Simulation summary

crystal	space group	functional	result
AlCo6Fe5	Immm, no. 71	r2SCAN meta-GGA	Bader volume averaged over Fe sites 10.9 Å³; Bader volume averaged over Co sites 12.8 Å³; Bader volume averaged over Al sites 5.9 Å³
PdAu4Zn5	P4/mmm	r2SCAN meta-GGA	Bader volume averaged over Pd sites 16.9 Å³; Bader volume averaged over Au sites 19.9 Å³; Bader volume averaged over Zn sites 11.3 Å³
Cr7Se8	C2/m, no. 12	r2SCAN meta-GGA	Bader volume averaged over Cr sites 11.7 Å³; Bader volume averaged over Se sites 26.6 Å³
AcHI2	R3m, no. 160	r2SCAN+rVV10	Bader volume averaged over Ac sites 24.5 Å³; Bader volume averaged over H sites 10.2 Å³; Bader volume averaged over I sites 47.6 Å³
C5ScTa5	C2/m, no. 12	r2SCAN meta-GGA	Bader volume averaged over Sc sites 8.3 Å³; Bader volume averaged over Ta sites 12.9 Å³; Bader volume averaged over C sites 12.0 Å³
AsCaNaO4	Pnma, no. 62	r2SCAN meta-GGA	Bader volume averaged over Na sites 8.5 Å³; Bader volume averaged over Ca sites 12.4 Å³; Bader volume averaged over As sites 7.9 Å³; Bader volume averaged over O sites 17.6 Å³
CoFeGeV	F-43m, no. 216	r2SCAN meta-GGA	Bader volume averaged over V sites 9.4 Å³; Bader volume averaged over Fe sites 11.8 Å³; Bader volume averaged over Co sites 11.6 Å³; Bader volume averaged over Ge sites 13.9 Å³
Tl3MnCl6	P-1	r2SCAN+U+rVV10	Bader volume averaged over Tl sites 28.5 Å³; Bader volume averaged over Mn sites 11.3 Å³; Bader volume averaged over Cl sites 29.7 Å³
Ag5In4	P-1, no. 2	r2SCAN meta-GGA	Bader volume averaged over Ag sites 19.7 Å³; Bader volume averaged over In sites 20.5 Å³
Pd2ZrAl	P4/mmm	r2SCAN meta-GGA	Bader volume averaged over Pd sites 21.5 Å³; Bader volume averaged over Zr sites 15.0 Å³; Bader volume averaged over Al sites 6.4 Å³
Y2Ru	I4/mcm	r2SCAN meta-GGA	Bader volume averaged over Y sites 20.1 Å³; Bader volume averaged over Ru sites 33.1 Å³
BaCaMnS3	Cmcm, no. 63	r2SCAN+rVV10	Bader volume averaged over Ba sites 26.8 Å³; Bader volume averaged over Ca sites 12.9 Å³; Bader volume averaged over Mn sites 13.1 Å³; Bader volume averaged over S sites 31.6 Å³
C6H8Br2O2S	P-1, no. 2	r2SCAN+rVV10	Bader volume averaged over C sites 9.5 Å³; Bader volume averaged over H sites 5.8 Å³; Bader volume averaged over O sites 19.0 Å³; Bader volume averaged over S sites 7.0 Å³; Bader volume averaged over Br sites 35.9 Å³
CoIr2Rh5	I4/mmm, no. 139	r2SCAN meta-GGA	Bader volume averaged over Co sites 10.3 Å³; Bader volume averaged over Rh sites 13.8 Å³; Bader volume averaged over Ir sites 14.7 Å³
ScRuIn3	Pm-3m	r2SCAN meta-GGA	Bader volume averaged over Sc sites 12.2 Å³; Bader volume averaged over Ru sites 21.9 Å³; Bader volume averaged over In sites 21.8 Å³
Cs2Li2NpSe4	C2/m, no. 12	r2SCAN+rVV10	Bader volume averaged over Cs sites 37.6 Å³; Bader volume averaged over Li sites 3.7 Å³; Bader volume averaged over Np sites 20.6 Å³; Bader volume averaged over Se sites 39.2 Å³